Simulation summary

Task: estimate the PBEsol result for orthorhombic Sc2SbTe (Pmmn) (on the lattice of Sc2SbSe).
Answer: Debye temperature from elastic wave velocities 329.1 K

Task: estimate the PBEsol result for monoclinic TiTa2W8 (C2/m).
Answer: Debye temperature from elastic wave velocities 333.8 K